Calculated properties

Cl1 I1 Sb2 Te2 (No. 156) by PBE+D3(BJ) => hole conductivity effective mass (directional harmonic mean) 0.594 m0, Voigt–Reuss–Hill shear modulus 13.83 GPa, Hill Young's modulus EH 34.83 GPa, stiffness matrix element C11 51.84 GPa, stiffness matrix element C12 18.42 GPa
ordered Mg0.6Cd0.4O (No. 139), -1.2% biaxial strain in the (100) plane by DFT-PBE (remark: doubtful) => hole conductivity effective mass (directional harmonic mean) 0.682 m0